Within DFT (PBEsol), C₃Hf₂NV₂ (Pmmm) (remark: without LO-TO splitting) is found to have a top optical phonon of 813 cm-1.